First-principles data

Crystal; Symmetry; System; Functional; DOS near EF (about ±0.4 eV) [states/eV per atom]
Ag5CuSn2; Fmm2; -; OFR2; 0.275
Ta2V3Mo; R-3m; neutral antisite Mo on the vanadium sublattice, supercell size: 24 atoms; DFT (r2SCAN); 0.532